Pt3S4Se2 in No. 164 was studied in rVV10, where its V/N equals 20.1 Å^3/atom.